First-principles data

1. CaRhNiGe2 (I-4m2): SevenNet-l3i5 (machine-learned potential) formation energy -0.68 eV/atom
2. Nb2Ti2CN3 (Pm): PBEsol formation energy -1.15 eV/atom